At the DFT-PBEsol level, the point defect Hg_In in Ga2 In1 Sb3 (space group C2) (1/6 substitution) shows a substitution energy of 0.13 eV.

At the DFT-r2SCAN level, Al10 Co2 Nb1 Ti1 (space group I4/mmm) shows a volume of 15.1 Å3/atom.